crystal & space group & case & method & remark & result \\
\hline
Pt4Ga3Ge5 & P-43m & interstitial H & DFT-r2SCAN & - & relaxation volume Ω$_{rel}$ of an interstitial hydrogen atom 7.7 Å^3; difference in total cell magnetic moment (with minus without one interstitial H atom) 0.00 Bohr magnetons \\
MgZn9In2Te12 & R3m & interstitial H & DFT-r2SCAN & - & relaxation volume Ω$_{rel}$ of an interstitial hydrogen atom -25.6 Å^3; difference in total cell magnetic moment (with minus without one interstitial H atom) 0.00 Bohr magnetons \\
MgWN2 & P31 & interstitial H & DFT-r2SCAN & - & relaxation volume Ω$_{rel}$ of an interstitial hydrogen atom 4.1 Å^3; difference in total cell magnetic moment (with minus without one interstitial H atom) 0.90 Bohr magnetons \\
MgHfN$_2$ & I4$_1$/amd, #141 & H at an interstitial site ($\mathrm{H_{i}}$) & DFT-r2SCAN & in a cell of 24 atoms & relaxation volume Ω$_{rel}$ of an interstitial hydrogen atom 1.9 Å^3 \\